[PET-MAD-S 1.6+D3(BJ) (machine-learned potential)] BiSb2ScSe2Te4, freestanding sheet, -1.5% uniaxial strain along a shortest lattice vector: energy relative to the unstrained cell = 1.203 meV/atom, uniaxial stress, positive in tension = -0.874 N/m
[PET-OMat-S (machine-learned potential)] CrCoB8 [C2/m]: bulk modulus = 264 GPa
[PET-MAD-S 1.6 (machine-learned potential)] AgPt2Zn [#47]: lowest optical phonon at the zone centre (negative if imaginary) = 72.88 cm⁻¹
[DFT-LDA] NbReSSe3 [#156]: net moment = 0.00 μB/atom
[MS2] FeHS2 [#2], at 6 GPa: density of states within about 0.4 eV of the Fermi level = 0.281 states/eV per atom
[PET-OMat-S (machine-learned potential)] LaMnAg2 [P4/mmm]: lowest optical phonon at the zone centre (negative if imaginary) = 81.74 cm⁻¹
[DFT (PBE)] WSe3 [P6/mmm]: volume = 32.8 Å³/atom
[DFT (PBEsol)] aluminium diboride (AlB2) [#191]: calculated band gap = 0.00 eV
[DFT (PBE)] HfSe4Ta, freestanding sheet, -2% uniaxial strain in its plane, at right angles to a shortest lattice vector: work function = 4.82 eV
[PBE+D3(BJ)] Bi3SeTe2 [#156]: energy of formation = -0.23 eV/atom
[PET-OMAD-S (machine-learned potential)] tungsten mononitride (WN) [#186], started as wurtzite: energy relative to the P63mc structure = 146.0 meV/atom
[DFT-LDA] Al2O6ScY [#164]: hole mass (harmonic mean over directions) = 1.158 m_e
[LAK] Re2MoO9 [Cmmm] (remark: doubtful): density of states within about 0.4 eV of the Fermi level = 0.287 states/eV per atom
[DFT (PBEsol)] F7HSr3Zn [#38]: volume = 14.8 Å³/atom
[r2SCAN meta-GGA] AuInBr4 [C2/m] (remark: doubtful: it includes the strain energy of another functional's geometry): energy of formation = -0.73 eV/atom
[r2SCAN+D3(BJ)] As2Ga3P [#44]: volume = 21.6 Å³/atom